formula  symmetry  case  method  result
Sn2AgAu  #11  (001) facet, 21.1 Å thick  DFT-HSE06  workfunction 4.16 eV
PdRb2Br4Cl2  #139  (101) facet, 11.8 Å thick  DFT-PBEsol  calculated band gap 0.62 eV